Calculated properties

Formula	Space group	Functional	Resistivity × MFP, worst axis [×10⁻¹⁶ Ω m²]
Sc5Pd6Zn	Immm	DFT (r2SCAN)	14.5